First-principles data

SrGe2Cl6 in C2/m | LDA | electron effective mass: 0.59 m_0
CaAuZn2Ge in I4mm | PET-OMat-S (machine-learned potential) | modulus of rigidity (Hill average): 22.38 GPa | E_VRH: 60.39 GPa | C11: 88.65 GPa | C12: 42.60 GPa | C13: 60.79 GPa | C33: 107.3 GPa
Se2Cl in C2/m | PET-MAD-S 1.6+D3(BJ) (machine-learned potential) (remark: without LO-TO splitting) | highest optical phonon frequency at Γ: 260 cm^-1
Ta2PdRh3Al2 in I4mm, tetragonal | r2SCAN | density of states within about 0.4 eV of the Fermi energy: 0.390 states/eV per atom | highest phonon frequency at q = 0 for the cell used in the calculation: 360.9 cm^-1 | ΔH_mix relative to TaRh2Al (P4/mmm) and TaPd2Al (P4/mmm): -11.79 meV per atom
W4MoC4 in I4/m, tetragonal | PBEsol | bulk elastic modulus: 313 GPa
Fr2K2OI2 in I4/mmm, tetragonal | PBEsol | volume: 40.2 Å3/atom
RbAgF2 in R-3m, rhombohedral | PET-MAD-S 1.6+D3(BJ) (machine-learned potential) | E_f: -1.98 eV/atom
CaCu2SiO4 in I-42m | HSEsol | calculated band gap: 2.08 eV
CuAlSTe in Cc, monoclinic, +2% biaxial strain parallel to (001) | TASK | calculated band gap: 2.19 eV
Rb2PbSe2O8 in R-3m, rhombohedral | r2SCAN (remark: without LO-TO splitting) | highest optical phonon frequency at Γ: 905 cm^-1
ordered TaAs0.5P0.5 in R3m, rhombohedral | MACE-MPA-0 (machine-learned potential) | volume: 16.3 Å3/atom
VNi2Si3 in P-4m2, tetragonal | HSE06 (remark: without LO-TO splitting) | highest optical phonon frequency at Γ: 388 cm^-1